First-principles data

According to MACE-MPA-0 (machine-learned potential), InGaS3 [R3c] (remark: without LO-TO splitting) has a highest zone-center phonon of 327 cm-1. At the DFT (PBE) level, hexagonal lanthanum bromide (remark: without LO-TO splitting) shows a highest zone-center phonon of 148 cm-1.